Calculations on C5Ge4Si7 (space group Pm) with PBEsol yield a density of states within about 0.4 eV of the Fermi energy of 0.264 states/eV per atom.
With HSE06, we obtain for Au2 Bi1 In3 Pd10 (space group Pmmm) a density of states within about 0.4 eV of the Fermi energy of 0.181 states/eV per atom.
With PBEsol, we obtain for Te4 W3 (space group P63/m) a density of states within about 0.4 eV of the Fermi energy of 0.574 states/eV per atom.
Calculations on Mo1 O4 Pt1 (space group P2/c) with PBEsol yield a density of states within about 0.4 eV of the Fermi energy of 0.385 states/eV per atom.
Calculations on Al1 Ga3 Se4 Sn4 (space group Pm) (on the lattice of AlGa3Sn4Te4) with r²SCAN+rVV10+SOC yield a density of states within about 0.4 eV of the Fermi energy of 0.142 states/eV per atom.
Calculations on P2 Pt10 Sn1 Ti1 (space group I4/mmm) with optPBE-vdW yield a density of states within about 0.4 eV of the Fermi energy of 0.576 states/eV per atom.
Calculations on B12 Ti1 (space group Fm-3m) (on the lattice of HfB12) with HSE06 yield a density of states within about 0.4 eV of the Fermi energy of 0.110 states/eV per atom.
Calculations on Hf2 Nb1 O8 Zr1 (space group P-42m) with PBEsol yield a density of states within about 0.4 eV of the Fermi energy of 0.412 states/eV per atom.
Calculations on Ge2 Ni2 Np1 (space group P4/mmm) with HSE12 (remark: doubtful: the result may owe much to the strain of another method's geometry) yield a density of states within about 0.4 eV of the Fermi energy of 0.463 states/eV per atom.
With LDA, we obtain for S8 Ta1 W1 Zr2 (space group P3m1) a density of states within about 0.4 eV of the Fermi energy of 0.313 states/eV per atom.
With SOGGA, we obtain for Ag1 In9 Ni5 (space group P31m) (-1% biaxial strain in the (0001) plane) a density of states within about 0.4 eV of the Fermi energy of 0.299 states/eV per atom.
Calculations on Al4 Cr1 Pt2 (space group R-3m) with PBEsol yield a density of states within about 0.4 eV of the Fermi energy of 0.227 states/eV per atom, an arithmetic mean of the Voigt and Reuss shear moduli of 85.07 GPa, a Young's modulus E in the Hill approximation of 216.5 GPa, a stiffness matrix element C11 of 289.3 GPa, a stiffness matrix element C12 of 114.0 GPa and a stiffness matrix element C13 of 82.19 GPa.